DFT results

a 4-atom Al cluster on α-cristobalite SiO2(101) with 4.9 single silanols per nm², lowest form found, unreacted with the surface by rev-vdW-DF2 (remark: the same calculation in r2SCAN+rVV10 missed its lab check; rests on an intact structure that is metastable against reacting with the surface) => binding energy per atom against isolated adatoms (positive if bound) 1.05 eV, energy per atom relative to the bulk metal 1.60 eV, binding energy per atom against free atoms (positive if bound) 1.75 eV, energy to split into adsorbed clusters of 2 and 2 atoms 2.34 eV
a 2-atom Mo cluster on Si(100)-(2×1), with one Cl on each dimer atom, lowest form found, including any reaction with the surface by r²SCAN+rVV10 (remark: this method missed its lab check; an atom lies within the surface; may include a change of the surface itself; includes the cost of raising sunken adatoms to the surface; it reacts with the surface, and a lower structure may well be missing) => binding energy per atom against isolated adatoms (positive if bound) 0.90 eV
6-atom Sb nucleus on a W(110) substrate, lowest total energy among the structures sampled, no cluster-surface reaction by GGA-PBEsol (remark: the same calculation in r2SCAN+rVV10 missed its lab check) => binding energy per atom against isolated adatoms (positive if bound) -0.12 eV, energy to detach one atom as an isolated adatom -0.03 eV, binding energy per atom against free atoms (positive if bound) 4.93 eV, energy to split into adsorbed clusters of 3 and 3 atoms 0.08 eV
supported Rh_3 cluster on NH2- and NH-covered β-Si3N4(10-10) (4.5 and 4.5 per nm², respectively), lowest total energy among the structures sampled, no cluster-surface reaction by GGA-PBEsol (remark: the same calculation in r2SCAN+rVV10 missed its lab check; an atom lies within the surface; may include a change of the surface itself; the flat form isn't level) => binding energy per atom against isolated adatoms (positive if bound) 0.77 eV, energy to detach one atom as an isolated adatom 1.56 eV
2-atom Fe nucleus on a Ru(0001) substrate, lowest total energy among the structures sampled, no cluster-surface reaction by RPBE (remark: the same calculation in r2SCAN+rVV10 missed its lab check; its magnetic state differs between methods) => binding energy per atom against isolated adatoms (positive if bound) 0.03 eV, energy to detach one atom as an isolated adatom 0.07 eV, energy per atom relative to the bulk metal 0.50 eV, binding energy per atom against free atoms (positive if bound) 3.77 eV
a 2-atom Ru cluster on bare θ-TaN(0001), ending in Ta, lowest form found, unreacted with the surface by GGA-PBEsol (remark: the same calculation in r2SCAN+rVV10 missed its lab check) => binding energy per atom against isolated adatoms (positive if bound) -0.16 eV, energy to detach one atom as an isolated adatom -0.31 eV, energy per atom relative to the bulk metal 0.01 eV, binding energy per atom against free atoms (positive if bound) 7.76 eV
W_5 cluster on the clean wurtzite ZnO(10-10) surface, lowest total energy among the structures sampled, no cluster-surface reaction by GGA-PBEsol (remark: the same calculation in r2SCAN+rVV10 missed its lab check; a larger cell may hold a lower, longer shape; rests on an intact structure that is metastable against reacting with the surface) => binding energy per atom against isolated adatoms (positive if bound) 3.50 eV, energy to detach one atom as an isolated adatom 4.54 eV, energy per atom relative to the bulk metal 2.78 eV, binding energy per atom against free atoms (positive if bound) 6.36 eV, energy to split into adsorbed clusters of 3 and 2 atoms 4.51 eV
a 2-atom Mo cluster on Rh(111), lowest form found, unreacted with the surface by RPBE (remark: the same calculation in r2SCAN+rVV10 missed its lab check) => binding energy per atom against isolated adatoms (positive if bound) 0.00 eV, energy to detach one atom as an isolated adatom 0.00 eV, energy per atom relative to the bulk metal 1.32 eV, binding energy per atom against free atoms (positive if bound) 4.34 eV
2-atom Al cluster on the bare GaN(10-10) surface, lowest total energy among the structures sampled, no cluster-surface reaction by HSE06+D3(BJ)//r²SCAN+rVV10 (remark: the same calculation in r2SCAN+rVV10 missed its lab check) => binding energy per atom against isolated adatoms (positive if bound) 0.33 eV, energy to detach one atom as an isolated adatom 0.66 eV, binding energy per atom against free atoms (positive if bound) 3.37 eV
a 4-atom In cluster on monolayer MoS2, lowest form found, unreacted with the surface by GGA-PBEsol (remark: the same calculation in r2SCAN+rVV10 missed its lab check; a larger cell may hold a lower, longer shape) => binding energy per atom against isolated adatoms (positive if bound) 0.54 eV, energy to detach one atom as an isolated adatom 1.21 eV, binding energy per atom against free atoms (positive if bound) 1.84 eV, energy to split into adsorbed clusters of 2 and 2 atoms 1.47 eV
a 6-atom Ru cluster on Mo(110), lowest form found, unreacted with the surface by r²SCAN+rVV10 (remark: this method missed its lab check) => binding energy per atom against isolated adatoms (positive if bound) 0.08 eV, energy to detach one atom as an isolated adatom 0.04 eV, energy per atom relative to the bulk metal 0.38 eV, binding energy per atom against free atoms (positive if bound) 6.29 eV, energy to split into adsorbed clusters of 4 and 2 atoms 0.18 eV, energy to split into adsorbed clusters of 3 and 3 atoms 0.15 eV
cluster of 5 In atoms on the bare monoclinic HfO2(-111) surface, lowest total energy among the structures sampled, no cluster-surface reaction by GGA-PBEsol (remark: the same calculation in r2SCAN+rVV10 missed its lab check; a larger cell may hold a lower, longer shape; the flat form isn't level) => binding energy per atom against isolated adatoms (positive if bound) 0.62 eV, energy to detach one atom as an isolated adatom 1.00 eV, binding energy per atom against free atoms (positive if bound) 2.04 eV, energy to split into adsorbed clusters of 3 and 2 atoms 1.10 eV